formula; space group; case; functional; remark; result
Ta3C2; R-3m; (11-20) surface, 7.8 Å film; DFT-r2SCAN; -; near-Fermi-level density of states (DOS, window half-width ≈ 0.2 eV) 0.607 states/eV per atom
Hf2NiC; Cmcm; (001) surface, 8.4 Å film; vdW-DF3-opt2; -; work function φ 4.0 eV
Cs2PoI6; Fm-3m; (111) surface, 20.3 Å film; DFT-PBEsol; -; ionization energy 5.7 eV
K2HgTe2; C2/m; -; DFT-HSE06; -; calculated VBM–CBM gap 2.4 eV
L21 CeCu2In; -; gold dopant on a copper site (AuCu), sublattice concentration 1/16; DFT-PBEsol; -; "cell parameter a 6.662 angstrom; mean dopant–neighbour distance over the 8 closest atoms 2.939 angstrom; volumetric strain based on volume per atom 1.280 %"
ordered Mg0.5Cd0.5Te; P4/mmm; -; DFT-r2SCAN; -; "density 5.947 g/cc; mean distance to the closest neighbouring atom 3.012 angstrom; mean bond length at the Cd site for 6-fold coordination 3.013 angstrom; mean bond length at the Mg site for 6-fold coordination 3.013 angstrom"
Y3Al; Pm-3m; (111) surface, 10.9 Å film; PET-OMat-S (machine-learned potential); -; surface energy per unit area 0.9 J/m^2
orthorhombic potassium cyanide; Pmmn; (0 0 1) surface plane, 15.8 Å thick layer; N12-SX; doubtful: it includes the strain energy of another functional's geometry; surface energy per unit area 0.3 J/m^2
ScTa4Fe5; P4/mmm; -; DFT-PBEsol; -; magnetic moment 0.3 μB per atom
Sr4IrS6; R-3c; -; LAK; -; cell volume per atom 25 Å³/atom
Mn2Co2SiGe; Pmn21; -; PET-OMat-S (machine-learned potential); -; B0 157 GPa
rutile vanadium dioxide; -; hydrogen dopant on an oxygen site (H_O), sublattice concentration 1/16; HSE12; doubtful: the cell isn't fully relaxed; "near-Fermi-level density of states (DOS, window half-width ≈ 0.4 eV) 0.000 states/eV per atom; total spin magnetic moment of the cell 9 μ_B; maximum spin magnetic moment on a single atom 1.591 μ_B"
ZrTa2C3; C2/c; -; DFT-PBEsol; -; cell volume per atom 11 Å³/atom
Rb2PbO3; Pnma; (1 1 0) surface plane, 7.9 Å thick layer; DFT-r2SCAN; -; surface energy per unit area 0.4 J/m^2
HfPd3Te7Se; P3m1; Pb substituting for Pd (site 3 of 3), 1 in 9; BEEF-vdW; doubtful: it includes the strain energy of another functional's geometry; energy of substitution 0.7 eV
Ti3Ir4In; P4/mmm; cadmium dopant on an indium site (CdIn), sublattice concentration 1/4; r²SCAN+SOC; -; near-Fermi-level density of states (DOS, window half-width ≈ 0.4 eV) 0.572 states/eV per atom